clean Ge(100)-p(2×2) with buckled dimers, surface Ge atom (bonded to 3 Ge, and to Pt of the adsorbate; 0.2 Å below the adsorbate-free surface's top heavy atom; one of 2 alike) beside intact adsorbed Pt(MeCp)Me3, adsorbed at a surface density of 0.78 × 10¹⁴ per cm²
functional: r²SCAN on r²SCAN+rVV10 geometries
remark: partly dissociated, with a bond stretched by over 18%; at best metastable, as a reacted form is lower
ground-state partial charge on Ge from Bader analysis: 0.07 e
Bader charge of Ge with the core hole (hole charge included): -0.24 e
range of initial-state Ge 3d5/2 core-level shifts among like atoms (max − min): 0.19 eV

Si0.5Ge0.5(100) surface with OH bound to the Si atom and H to the Ge atom of each dimer, on alternating sides of the row, surface Ge atom (bonded to H and 2 Ge, and to F of the adsorbate; 1.4 Å below the adsorbate-free surface's top heavy atom) beside reacted XeF2 (split into Xe (with no bond to the surface), F (on Ge) and F (on Si)), adsorbed at a surface density of 0.82 × 10¹⁴ per cm²
functional: r²SCAN on r²SCAN+rVV10 geometries
remark: one random arrangement of the alloy; other products may be lower
ground-state partial charge on Ge from Bader analysis: 0.90 e
Bader charge of Ge with the core hole (hole charge included): 0.78 e